Calculated properties

Formula; Space group; System; Method; Remark; Complex binding energy for (Ta_Hf–Zr_Hf)^-5 from Ta_Hf^-4 + Zr_Hf^-1 (positive if bound) [eV]
polar orthorhombic HfO2; Pca21; zirconium on the hafnium site adjacent to tantalum on the hafnium site; HSE06 hybrid DFT; "some electrons of Ta_Hf–Zr_Hf(-5) may be the host's own; Ta_Hf–Zr_Hf(-5) may not be converged; some electrons of Ta_Hf(-4) may be the host's own"; 0.22